{"formula": "S2SeZn3", "sg": "Cc", "case": "antisite sulfur on the zinc sublattice, site 4a at 0.02 0.41 0.01", "xc": "HSE06", "ε(-1/-2) − Ev [eV]": 1.97, "Ec − ε(-1/-2) [eV]": 1.01}
{"formula": "BaZn3(BO3)2F2", "sg": "P-3", "case": "(01-12) surface, ending in ZnO2F over O, from the bulk band edges", "xc": "r2SCAN", "electron affinity [eV]": 2.66}